hydrogen interstitial in low-density a-InGaZnO4 with a density of 5.53 g cm⁻³, realization no. 2 of the 168-atom cell, electron chemical potential at the CBM, atomic reference ½H2; DD-PBE0 (remark: a learned potential made the glass; not checked against measurements; includes a lasting rearrangement of the glass); ΔE_f of OH adjacent to two trapped electrons at its lowest-energy site (q = -1): -0.25 eV